{"formula": "rock-salt LaSb", "sg": "Fm-3m", "case": "(001) surface, 9.8 Å film", "xc": "DFT-PBE", "surface energy [J/m2]": 0.49}
{"formula": "C3Nb2Ta", "sg": "Immm, No. 71", "case": "(0 1 0)-oriented surface, film 6.7 angstroms in thickness", "xc": "SevenNet-l3i5 (machine-learned potential)", "surface energy [J/m2]": 1.73}